crystal  case  theory  remark  nuclear quadrupole coupling constant C_Q of ¹⁷O [MHz]
InGaZnO4 (amorphous, low density, 5.24 g/cm³)  O atom (bonded to 1 In and 2 Ga; 3.05 Å from the defect) at an O vacancy holding one H (charge -1; as H on metal; the missing O was bonded to 2 In and 2 Zn; nearest metals In at 1.7 Å, Zn at 1.8 Å, In at 2.1 Å, Zn at 2.3 Å and Ga at 3.4 Å)  LAK on r²SCAN geometries  such values missed their lab check; a learned potential made the glass; it may ionize in a larger cell; metals trap two of the electrons, and in HSE06 such forms are almost never as stable as charge +1  4.56